Simulation summary

Compound; Space group; System; Theory; Remark; Result
GeSb₄STe₆; P3̄m1; Ti_{Sb} center (next to 6 Te), 1 of 16 replaced; revM06; doubtful: the moment doesn't fit the electron count, so bands are partly filled on this k-mesh; "calculated widest gap near the Fermi level 0.351 eV; calculated gap between filled and empty levels 0.000 eV; net spin moment of the cell 0.500 μB; largest spin moment on one atom 0.582 μB"
Mg₉In₂Al; P4/mmm; neutral Al_{In} center, 48-atom simulation cell; r2SCAN; -; "mean outward shift of the defect site's first shell of neighbours -0.042 Å; largest shift of a host atom 0.043 Å"
Mg₃MnO₄(100); I4/mmm; film thickness 6.4 Å; HSE12; "not the ground state; doubtful: this k-mesh is coarse for a metal"; ionization potential 3.9 eV
Ca3MnGa3Ge2; P-62m; (10-10) surface, 18.1 Å film; HISS; -; "density of states within about 0.2 eV of the Fermi level 0.257 states/eV per atom; spin polarisation near the Fermi level -27.80 %; largest spin moment on one atom 4.480 μB"
Ga₂Te₅; I4/m; Ta_{Te} center (3-fold site), 1 of 20 replaced; PET-OMat-S (machine-learned potential); -; substitution energy 3.2 eV
Mg₄Zn₃; R3̄; neutral Bᵢ center, 28-atom simulation cell; vdW-DF2; -; density of states within about 0.4 eV of the Fermi level 0.329 states/eV per atom
InGaSSe; -; Pb_{Ga} center in a sheet, 1 of 9 replaced; r2SCAN; -; "lattice constant a 3.859 Å; height between the outermost atoms 5.224 Å; mean distance from the doped site to its 4 nearest neighbours 2.840 Å; change in area per atom 2.387 %"
InMnVF₆(112̄0); P312; film thickness 11.0 Å; r2SCAN; -; net moment 0.8 μB per atom
Ni2Ag2In5Bi; P3m1; (11-20) surface, 9.0 Å film; optPBE-vdW; -; density of states within about 0.2 eV of the Fermi level 0.473 states/eV per atom
BaRhAl₆; P4/mmm; Tl_{Al} center (next to 5 Al), 1 of 24 replaced; BLYP; -; density of states within about 0.4 eV of the Fermi level 0.378 states/eV per atom
Y₄Au₃Zn; P4/mmm; neutral V_{Zn} center, supercell size: 32 atoms, reference: pure elements; LDA; doubtful: it includes the strain energy of another functional's geometry; defect formation energy 1.4 eV
YInBi₂(110); P4/mmm; film thickness 5.9 Å; WC; -; density of states within about 0.2 eV of the Fermi level 0.590 states/eV per atom
BaNbP₂O₈; P3̄m1; -; HSE06; -; density of states within about 0.4 eV of the Fermi level 0.232 states/eV per atom
PbSn₂S₃; P1̄; neutral Sn_{Pb} center, 36-atom simulation cell; HSE06; -; "calculated widest gap near the Fermi level 1.429 eV; calculated gap between filled and empty levels 1.429 eV"
Cd₆SSe₃Te₂; Cm; neutral V_{Te} center (site 2 of 2), supercell size: 24 atoms, reference: pure elements; HSE06; doubtful: it includes the strain energy of another functional's geometry; defect formation energy 2.7 eV
TiSnPtS₆; R3; atomically thin sheet, number of layers: 1; HSE06+D3; doubtful; calculated smallest direct gap 2.070 eV
Sc₄C₃; I4̄3d; Nb_{Sc} center, 1 of 16 replaced; HLE16; -; "calculated widest gap near the Fermi level 0.311 eV; calculated gap between filled and empty levels 0.000 eV"
TaRh₂Al; I4/mmm; neutral V_{Al} center, 32-atom simulation cell; WC; -; density of states within about 0.4 eV of the Fermi level 0.426 states/eV per atom
Ta7W5; Cmmm; neutral Ta vacancy (next to 7 Ta and 7 W), 24-atom cell, W-rich; PBEsol; -; defect formation energy 4.1 eV
LaAu₆(001); C2/c; film thickness 8.9 Å; PBEsol; -; density of states within about 0.2 eV of the Fermi level 0.281 states/eV per atom
K2BaThS4; P2/m; neutral Ba vacancy, 32-atom cell; r2SCAN; -; "mean outward shift of the defect site's first shell of neighbours 0.046 Å; largest shift of a host atom 0.180 Å"
IrRhNi₂Al₄(112̄0); R3̄m; film thickness 10.4 Å; HSE06; -; work function 5.0 eV
Nb3V2Tl; Cmmm; -; PET-OMat-S (machine-learned potential); -; bulk modulus 149 GPa
Ta₆W₅Al; C2/m; Zr_{W} center (site 3 of 3), 1 of 10 replaced; MS0; doubtful: it includes the strain energy of another functional's geometry; substitution energy 1.0 eV
Cs₂TiF₆(110); Fm3̄m; film thickness 12.7 Å; PBEsol; -; surface energy 0.1 J/m²
In5P4As; I-4; (100) surface, 14.0 Å film; PBEsol; -; electron affinity 3.8 eV
Ti₅Pd; P4/mmm; -; HSE06; -; density of states within about 0.4 eV of the Fermi level 0.806 states/eV per atom
TlNiO₃; Pnma; -; HSE06; -; calculated band gap 0.0 eV
SnCr2Te4; I41/amd; -; PBEsol+DMFT; -; "largest lasting moment of a d shell in the paramagnet 3.720 μB; largest instantaneous moment of a d shell 3.887 μB"
MgCu2SnTe4; P-42m; I substituting for Te, 1 in 16; r2SCAN+SOC; doubtful: the average over energy may be far from the value at the Fermi level itself, and can even change the other way; density of states within about 0.4 eV of the Fermi level 0.155 states/eV per atom
MoCuAl₄; P4/mmm; Cr_{Mo} center, 1 of 4 replaced; optB88-vdW; -; "density of states within about 0.4 eV of the Fermi level 0.551 states/eV per atom; spin polarisation near the Fermi level 4.30 %; largest spin moment on one atom 2.797 μB"
BaRh₂Zn(101̄0); R3̄m; film thickness 7.7 Å; HISS+SOC; -; calculated band gap 0.0 eV